| Compound | Space group | Method | Remark | Mixing enthalpy with respect to Fm3̄m Li₂O and Fm3̄m K₂O [meV per atom] |
|---|---|---|---|---|
| KLi3O2 | Pn-3m | MACE-MPA-0 (machine-learned potential) | doubtful: the cell and its end members may not have kept one structure | 427.6 |